Simulation summary

* Sr2LaPt9 (R-3m): DFT-r2SCAN real part ε$_{1}$ of the complex permittivity for 633 nm light -7.8, absorptive part ε$_{2}$ of the complex permittivity for 633 nm light 23
* PbMg3(CO3)4 (R32): DFT-r2SCAN conduction-band effective mass 3.30 mₑ
* La6Zn5Sb (Cmmm): DFT-r2SCAN heat of formation -0.48 eV/atom
* LaYPt2 (Amm2): DFT-r2SCAN heat of formation -1.29 eV/atom
* Zr3Cu4 (I4/mmm): DFT-r2SCAN ⟨ε$_{2}$^inter⟩ (800–2500 nm) 25
* cubic MgZrNiCu (F$\bar{4}$3m, cubic): DFT-r2SCAN unscreened free-carrier plasma energy ħω_p 4.83 eV, first (lowest) plasmon energy 13.91 eV, solar absorptance α$_{s}$ (opaque) 42 %, daylight transmittance of a 10 nm film 29 %, ⟨ε$_{2}$^inter⟩ (800–2500 nm) 27
* tetragonal MgBeTe$_{2}$ (I$\bar{4}$2d, tetragonal): r2SCAN+rVV10 conduction-band effective mass 0.38 mₑ
* CrAg7 (Fm-3m): DFT-r2SCAN on-site magnetic moment m_Cr 4.02 μB
* Ra3Bi2MgO9 (P-3m1): DFT-r2SCAN interband imaginary permittivity ε″ at 0.5 eV 2.4, interband imaginary permittivity ε″ at 0.75 eV 2.2, interband imaginary permittivity ε″ at 1 eV 2.1, interband imaginary permittivity ε″ at 1.25 eV 2.0, interband imaginary permittivity ε″ at 1.5 eV 2.0, interband imaginary permittivity ε″ at 2 eV 1.7
* orthorhombic MgIr$_{6}$Ga$_{5}$ (Cmmm, orthorhombic): DFT-r2SCAN single-crystal elastic constant C11 375 GPa, single-crystal elastic constant C12 163 GPa, single-crystal elastic constant C13 167 GPa, single-crystal elastic constant C22 376 GPa, single-crystal elastic constant C23 166 GPa, single-crystal elastic constant C33 367 GPa
* cubic HfNiPtIn (F$\bar{4}$3m, cubic): DFT-r2SCAN reflectance trough wavelength 520 nm, reflectance R(λ$_{dip}$) 38 %
* quaternary Heusler VCoRuSi: DFT-r2SCAN V 3d PDOS at E$_{F}$ (states/eV/V atom) 0.62, Co 3d PDOS at E$_{F}$ (states/eV/Co atom) 0.26, Ru 4d PDOS at E$_{F}$ (states/eV/Ru atom) 0.21, Si 3p PDOS at E$_{F}$ (states/eV/Si atom) 0.12
* tetragonal La$_{4}$Zn$_{3}$Si (P4/mmm, tetragonal): DFT-r2SCAN single-crystal elastic constant C11 69.0 GPa, single-crystal elastic constant C12 42.7 GPa, single-crystal elastic constant C13 42.3 GPa, single-crystal elastic constant C33 59.5 GPa, single-crystal elastic constant C44 23.7 GPa, single-crystal elastic constant C66 25.7 GPa
* IrBi4 (I41/a): r2SCAN+rVV10 density of states at the Fermi level with spin-orbit coupling 0.41 per eV per atom
* cubic La$_{4}$Pd$_{12}$Ag (Im$\bar{3}$m, cubic): DFT-r2SCAN interband imaginary permittivity ε″ at 3 eV 18, interband imaginary permittivity ε″ at 5 eV 9.6
* monoclinic Cs$_{2}$CdNp$_{3}$S$_{8}$ (Cm, monoclinic): r2SCAN+rVV10 heat of formation -1.60 eV/atom